{"formula": "HfZr5N4", "sg": "C2/m", "xc": "DFT (r2SCAN)", "calculated energy gap [eV]": 0.0}
{"formula": "GaNaS2", "sg": "I-42d", "xc": "AFQMC on cohesion (with the RPA's size correction)", "cohesive energy from auxiliary-field quantum Monte Carlo [eV per atom]": 3.683, "fraction of the cohesive energy due to electron correlation [%]": 35}